First-principles data

Within LDA on r²SCAN+rVV10 geometries, a free-standing (101) film of 5 cation layers cut from tetragonal (P42/nmc) Hf0.5Zr0.5O2 (indexed on a 3.6 × 3.6 × 5.2 Å cell, Hf and Zr in alternate planes, with 1 H2O taken up on each face per 45 Å² cell) (remark: not checked against measurements) is found to have a total energy referenced to the bulk monoclinic (P21/c) crystal and isolated H$_2$O molecules at T = 0 K of 288.4 meV per cation and an E$_{rel}$ of the parent crystal (reference: bulk monoclinic P21/c) of 84.7 meV per cation.